First-principles data

According to LAK on r²SCAN geometries, an O atom (bonded to 1 Ga and 3 Zn; 3.94 Å from the defect) at interstitial H (charge -1; as H on metal; nearest metals Zn at 1.6 Å, Zn at 1.8 Å, Ga at 2.5 Å, Zn at 3.1 Å and Zn at 3.3 Å) in In-Ga-Zn oxide (amorphous, 1:3:6 metal atomic ratio) (remark: such values missed their lab check; a learned potential made the glass; usually not the lowest form at this charge) has a quadrupole coupling C_Q of ¹⁷O of 2.57 MHz.
According to r2SCAN, an O atom (bonded to 3 In; 3.59 Å from the defect) at interstitial H (charge -1; as a hydroxyl; nearest metals In at 2.4 Å, In at 2.7 Å, In at 2.8 Å, In at 2.8 Å and Zn at 3.2 Å) in amorphous ternary oxide containing indium and zinc in a mole ratio of 5 to 1 (remark: such values missed their lab check; a learned potential made the glass; it may ionize in a larger cell; metals trap two of the electrons, and in HSE06 such forms are almost never as stable as charge +1; includes a lasting rearrangement of the glass) has a quadrupole coupling C_Q of ¹⁷O of 4.92 MHz and a field-gradient asymmetry η of 0.30.
At the LAK on r²SCAN geometries level, an O atom (bonded to 1 In and 2 Ga; 3.87 Å from the defect) at an O vacancy holding one H (charge +1; as H on metal; the missing O was bonded to 3 Ga; nearest metals Ga at 1.7 Å, Ga at 1.9 Å, Ga at 2.2 Å, In at 3.2 Å and Ga at 3.7 Å) in amorphous ternary oxide containing indium and gallium in a mole ratio of 1 to 2 (remark: such values missed their lab check; a learned potential made the glass; includes a lasting rearrangement of the glass) shows a quadrupole coupling C_Q of ¹⁷O of 4.95 MHz.
At the HSE06 on r²SCAN geometries level, an O atom (neighbours Zn at 1.88 Å (which has 4 O), Zn at 1.96 Å (4 O), Zn at 1.97 Å (4 O), Zn at 2.04 Å (3 O); 3.03 Å from the defect) at interstitial H (charge -1; as H on metal; nearest metals Zn at 1.6 Å, Ga at 2.1 Å, Ga at 2.4 Å, Zn at 3.0 Å and Zn at 3.1 Å) in amorphous ternary oxide containing gallium and zinc in a mole ratio of 1 to 1 (remark: such values missed their lab check; a learned potential made the glass; usually not the lowest form at this charge) shows a quadrupole coupling C_Q of ¹⁷O of -1.79 MHz and a field-gradient asymmetry η of 0.59.
At the HSE06 on r²SCAN geometries level, an O atom (bonded to 2 In and 2 Ga; 3.08 Å from the defect) at an O vacancy (charge 0; the missing O was bonded to 1 In, 2 Ga and 1 Zn; nearest metals Ga at 1.6 Å, Ga at 1.6 Å, In at 2.2 Å, Zn at 2.4 Å and In at 3.7 Å) in In-Ga-Zn oxide (amorphous, 2:1:1 metal atomic ratio) (remark: such values missed their lab check; a learned potential made the glass) shows a quadrupole coupling C_Q of ¹⁷O of -3.12 MHz.
According to r2SCAN, an O atom (bonded to 2 Ga and 1 Zn; 3.05 Å from the defect) at interstitial H (charge +1; as a hydroxyl; nearest metals Ga at 2.4 Å, Ga at 2.5 Å, Ga at 2.5 Å, Zn at 2.6 Å and In at 3.1 Å) in In-Ga-Zn oxide (amorphous, 1:3:2 metal atomic ratio) (remark: such values missed their lab check; a learned potential made the glass) has a quadrupole coupling C_Q of ¹⁷O of 5.75 MHz and a field-gradient asymmetry η of 0.20.
According to HSE06 on r²SCAN geometries, an O atom (bonded to 1 In and 3 Zn; 3.94 Å from the defect) at interstitial H (charge +1; as a hydroxyl; nearest metals Zn at 2.4 Å, Zn at 2.6 Å, In at 2.7 Å, In at 2.9 Å and In at 2.9 Å) in amorphous In-Zn oxide (In:Zn = 2:1) (remark: such values missed their lab check; a learned potential made the glass) has a quadrupole coupling C_Q of ¹⁷O of 1.32 MHz.
At the LAK on r²SCAN geometries level, an O atom (bonded to 1 Ga and 2 Zn; 2.88 Å from the defect) at an O vacancy holding one H (charge -1; as H on metal; the missing O was bonded to 3 Ga; nearest metals Ga at 1.5 Å, Ga at 1.9 Å, Ga at 2.0 Å, Zn at 2.5 Å and Zn at 3.4 Å) in amorphous ternary oxide containing gallium and zinc in a mole ratio of 1 to 2 (remark: such values missed their lab check; a learned potential made the glass; it may ionize in a larger cell; metals trap two of the electrons, and in HSE06 such forms are almost never as stable as charge +1) shows a quadrupole coupling C_Q of ¹⁷O of 3.55 MHz.
According to HSE06 on r²SCAN geometries, an O atom (bonded to 1 In and 2 Ga; 3.51 Å from the defect) at interstitial H (charge +1; as a hydroxyl; nearest metals Ga at 2.3 Å, Ga at 2.6 Å, Ga at 2.8 Å, Ga at 2.8 Å and Ga at 2.8 Å) in amorphous ternary oxide containing indium and gallium in a mole ratio of 1 to 5 (remark: such values missed their lab check; a learned potential made the glass) has a quadrupole coupling C_Q of ¹⁷O of 6.43 MHz.
At the r2SCAN level, an O atom (bonded to 3 In; 2.82 Å from the defect) at an O vacancy (charge 0; the missing O was bonded to 4 In; nearest metals In at 1.8 Å, In at 2.0 Å, In at 2.4 Å, In at 2.6 Å and In at 3.3 Å) in amorphous ternary oxide containing indium and gallium in a mole ratio of 3 to 1 (remark: such values missed their lab check; a learned potential made the glass; it may ionize in a larger cell) shows a quadrupole coupling C_Q of ¹⁷O of 5.26 MHz and a field-gradient asymmetry η of 0.13.
At the HSE06 on r²SCAN geometries level, an O atom (bonded to 2 In and 1 Zn; to 3 In and 1 Zn without the defect; 3.40 Å from the defect) at interstitial H (charge +1; as a hydroxyl; nearest metals In at 2.6 Å, In at 2.6 Å, In at 2.6 Å, Zn at 2.7 Å and Zn at 3.0 Å) in amorphous InGaZnO4 (cooled at 3 K/ps) (remark: such values missed their lab check; a learned potential made the glass; the sign means little, as η is near 1) shows a quadrupole coupling C_Q of ¹⁷O of -3.17 MHz.
According to LAK on r²SCAN geometries, an O atom (bonded to 4 In; 3.02 Å from the defect) at an O vacancy (charge 0; the missing O was bonded to 3 In; nearest metals In at 1.8 Å, In at 2.0 Å, In at 2.6 Å, In at 3.5 Å and In at 3.8 Å) in In2O3 (amorphous) (remark: such values missed their lab check; a learned potential made the glass; the structure isn't a minimum in HSE06) has a quadrupole coupling C_Q of ¹⁷O of 1.22 MHz.
At the r2SCAN level, an O atom (bonded to 3 Ga; 2.77 Å from the defect) at interstitial H (charge -1; as a hydroxyl; nearest metals Ga at 2.4 Å, Ga at 2.6 Å, Ga at 3.0 Å, Ga at 3.4 Å and Ga at 3.4 Å) in Ga2O3 (amorphous) (remark: such values missed their lab check; a learned potential made the glass; metals trap two of the electrons; includes a lasting rearrangement of the glass) shows a quadrupole coupling C_Q of ¹⁷O of 4.93 MHz and a field-gradient asymmetry η of 0.71.
According to HSE06 on r²SCAN geometries, an O atom (bonded to 2 Ga and 1 Zn; 2.62 Å from the defect) at an O vacancy holding one H (charge -1; as H on metal; the missing O was bonded to 2 Ga and 2 Zn; nearest metals Ga at 1.8 Å, Zn at 2.1 Å, Zn at 2.1 Å, Ga at 2.4 Å and Ga at 3.3 Å) in amorphous Ga-Zn oxide (Ga:Zn = 2:1) (remark: such values missed their lab check; a learned potential made the glass; metals trap two of the electrons; includes a lasting rearrangement of the glass) has a quadrupole coupling C_Q of ¹⁷O of 4.96 MHz.
At the LAK on r²SCAN geometries level, an O atom (bonded to 1 In, 1 Ga and 2 Zn; 2.87 Å from the defect) at interstitial H (charge -1; as a hydroxyl; nearest metals Zn at 2.4 Å, Ga at 2.4 Å, In at 2.6 Å, In at 2.8 Å and Zn at 3.0 Å) in amorphous In-Ga-Zn oxide (In:Ga:Zn = 2:1:3) (remark: such values missed their lab check; a learned potential made the glass; metals trap two of the electrons, and in HSE06 such forms are almost never as stable as charge +1) shows a quadrupole coupling C_Q of ¹⁷O of -3.28 MHz.
According to r2SCAN, an O atom (bonded to 2 Ga and 1 Zn; 2.51 Å from the defect) at interstitial H (charge -1; as H on metal; nearest metals Zn at 1.7 Å, Ga at 1.7 Å, Zn at 2.5 Å, Ga at 2.9 Å and Ga at 3.1 Å) in amorphous ternary oxide containing gallium and zinc in a mole ratio of 5 to 1 (remark: such values missed their lab check; a learned potential made the glass; usually not the lowest form at this charge) has a quadrupole coupling C_Q of ¹⁷O of 4.74 MHz and a field-gradient asymmetry η of 0.55.
At the r2SCAN level, an O atom (bonded to 1 Ga and 2 Zn; 3.37 Å from the defect) at an O vacancy (charge 0; the missing O was bonded to 1 Ga and 2 Zn; nearest metals Ga at 1.5 Å, Zn at 1.5 Å, Zn at 1.8 Å, Ga at 3.1 Å and Zn at 3.2 Å) in amorphous ternary oxide containing gallium and zinc in a mole ratio of 1 to 5 (remark: such values missed their lab check; a learned potential made the glass) shows a quadrupole coupling C_Q of ¹⁷O of 4.75 MHz and a field-gradient asymmetry η of 0.38.
At the r2SCAN level, an O atom (bonded to 1 In, 1 Ga and 1 Zn; to 2 In, 1 Ga and 1 Zn without the defect; 3.48 Å from the defect) at interstitial H (charge -1; as a hydroxyl; nearest metals Ga at 2.4 Å, Ga at 2.5 Å, In at 2.6 Å, In at 2.9 Å and Ga at 3.3 Å) in In-Ga-Zn oxide (amorphous, 3:2:1 metal atomic ratio) (remark: such values missed their lab check; a learned potential made the glass; metals trap two of the electrons, and in HSE06 such forms are almost never as stable as charge +1) shows a quadrupole coupling C_Q of ¹⁷O of 3.94 MHz and a field-gradient asymmetry η of 0.62.
At the LAK on r²SCAN geometries level, an O atom (bonded to 4 Zn at 2.00 to 2.15 Å) in amorphous In-Zn oxide (In:Zn = 1:3) (defect-free, quenched sample 7) (remark: such values missed their lab check; a learned potential made the glass) shows a quadrupole coupling C_Q of ¹⁷O of -1.79 MHz.
According to r2SCAN, an O atom (bonded to 2 In and 2 Zn; 3.68 Å from the defect) (the lower in coupling of 2 such) at interstitial H (charge -1; as a hydroxyl; nearest metals Zn at 2.5 Å, Zn at 2.8 Å, In at 2.8 Å, In at 2.8 Å and Zn at 2.8 Å) in In-Ga-Zn oxide (amorphous, 5:1:3 metal atomic ratio) (remark: such values missed their lab check; a learned potential made the glass; it may ionize in a larger cell; metals trap two of the electrons, and in HSE06 such forms are almost never as stable as charge +1; includes a lasting rearrangement of the glass; the sign means little, as η is near 1) has a quadrupole coupling C_Q of ¹⁷O of -2.68 MHz and a field-gradient asymmetry η of 0.97.
At the LAK on r²SCAN geometries level, an O atom (bonded to 2 In and 1 Zn; 3.62 Å from the defect) at an O vacancy (charge 0; the missing O was bonded to 1 In and 2 Zn; nearest metals Zn at 1.6 Å, Zn at 1.6 Å, In at 2.1 Å, Zn at 2.8 Å and In at 3.0 Å) in In-Ga-Zn oxide (amorphous, 1:1:2 metal atomic ratio) (remark: such values missed their lab check; a learned potential made the glass) shows a quadrupole coupling C_Q of ¹⁷O of 3.26 MHz.
According to LAK on r²SCAN geometries, an O atom (bonded to 2 In and 1 Ga; 3.28 Å from the defect) at an O vacancy (charge +2; the missing O was bonded to 3 In and 1 Ga; nearest metals In at 2.0 Å, In at 2.1 Å, Ga at 2.3 Å, In at 2.5 Å and Ga at 3.3 Å) in amorphous In-Ga oxide (In:Ga = 1:1) (remark: such values missed their lab check; a learned potential made the glass) has a quadrupole coupling C_Q of ¹⁷O of 2.20 MHz.
At the LAK on r²SCAN geometries level, an O atom (bonded to 2 In and 2 Zn; 3.91 Å from the defect) at an O vacancy with one H 2.2 Å away (charge -1; as H on metal; the missing O was bonded to 2 In and 2 Ga; the metals nearest to the vacant site are In at 1.5 Å, Zn at 1.7 Å, In at 2.3 Å, Ga at 2.8 Å and Ga at 3.7 Å) in In-Ga-Zn oxide (amorphous, 4:2:3 metal atomic ratio) (remark: such values missed their lab check; a learned potential made the glass; metals trap two of the electrons, and in HSE06 such forms are almost never as stable as charge +1) shows a quadrupole coupling C_Q of ¹⁷O of 2.45 MHz.
At the r2SCAN level, an O atom (bonded to 1 In and 3 Zn; 3.22 Å from the defect) at an O vacancy (charge 0; the missing O was bonded to 2 In and 2 Zn; nearest metals Zn at 1.7 Å, In at 1.8 Å, In at 2.1 Å, Zn at 2.3 Å and Zn at 3.0 Å) in amorphous ternary oxide containing indium and zinc in a mole ratio of 1 to 1 (remark: such values missed their lab check; a learned potential made the glass) shows a quadrupole coupling C_Q of ¹⁷O of 2.56 MHz and a field-gradient asymmetry η of 0.43.